## Mg₃BN₃ (magnesium boron nitride) [P6₃/mmc], (0001) biaxial strain, ε = -0.75%
MS1 results
strain energy E_s: 1.210 meV per atom
average in-plane normal stress (+ tensile, − compressive): -1.762 GPa

## Cd₃Zn₃S₂Te₄ [Cm], (001) biaxial strain, ε = +0.5%
Stillinger-Weber (force field) results
strain energy E_s: 0.474 meV per atom
average in-plane normal stress (+ tensile, − compressive): 0.546 GPa

## Ru₂CuNi [Pmm2], cell parameters taken from Ru₂PtNi
MS1 results
theoretical bandgap energy: 0.00 eV

## BaAgGe3 [Fmm2]
r2SCAN results
D(E) averaged from about 0.4 eV below to about 0.4 eV above E_F: 0.268 states/eV per atom
maximum zone-centre phonon frequency ω_max of the modelled cell: 200.9 cm^-1